gas-phase reaction Ta(iBu)Cl4 → TaCl4 + iBu by PBE0-D3(BJ) → Ta-C distance to the leaving ligand in the reactant 2.133 Å, total Wiberg-Mayer bond order to the leaving ligand 0.92, relaxed force constant of the bond that breaks 190 N/m, Bader charge on the leaving ligand in the reactant -0.31 e, electronic dissociation energy to unrelaxed fragments 328 kJ/mol